First-principles data

r2SCAN+rVV10 predicts that Ba4BiTe3 in Pm-3m has an E_form of -1.77 eV/atom.
r2SCAN+U+rVV10 predicts that Tl2Fe2Br7 in Cm has a band center ε_4p − E_VBM of occupied Br states of -1.66 eV.
r2SCAN gives YNbRu2 in P4/mmm an E_form of -0.38 eV/atom.
r2SCAN+rVV10 predicts that Cs2Cu2NpSe4 in C2/m has an E above hull of 0.0 meV/atom, a cohesive energy of 4.06 eV/atom and a crystallographic density D_x of 6.38 g/cm3.
r2SCAN gives Ca6Au5Ga in Immm a (ρλ)_max (worst transport axis) of 17.3 ×10⁻¹⁶ Ω m².
r2SCAN+SOC predicts that Ba3GeO in I4/mcm has a valence-band spin splitting Δ_v of 0.00 meV, a spin-splitting parameter α of the valence band of 0.00 eV Å, a CB spin splitting of 0.00 meV and a linear spin-splitting coefficient of the conduction band of 0.00 eV Å.
r2SCAN gives Sc2Cu2Bi in P4/mbm a reflectance at a wavelength of 450 nm of 56 %, a reflectance at a wavelength of 550 nm of 52 %, a reflectance at a wavelength of 633 nm of 50 % and a reflectance at a wavelength of 650 nm of 51 %.
r2SCAN gives Co2Pd in Fd-3m a plasma frequency ω_p of 6.41 eV, an rms Fermi velocity ⟨v_F²⟩^(1/2) of 5.47 ×10⁵ m/s, a resistivity–mean free path product (ρλ) of 7.91 ×10⁻¹⁶ Ω m² and a transport spin polarisation of 42 %.